| crystal | system | theory | remark | ETS − E(separated reactants) [eV] | Ea from the adsorbed state [eV] | ETS(inhibited) − ETS(uninhibited), each at its best site [eV] |
|---|---|---|---|---|---|---|
| methylated amorphous SiO2 (a model of SiOCH), with 2.8 Si-CH3 and 1.4 OH per nm² | reaction O-H* + Ru(tmm)(CO)3 → O-Ru(CO)3(tmm·H)* (Ru(tmm)(CO)3 = tricarbonyl(trimethylenemethane)ruthenium) at a full inhibitor layer of (dimethylamino)dimethyl(3,3,3-trifluoropropyl)silane (bound by SiMe2(C2H4CF3)(NMe2) + H* → SiC5H10F3* + C2H7N; 0.7 per nm²), 1.45 nm² cell | ωB97M-V//r2SCAN+rVV10 | not checked against measurements; an unconfirmed saddle; one patch of a glass that a learned potential made; the slab may have a lower form | 1.63 | 2.26 | 0.99 |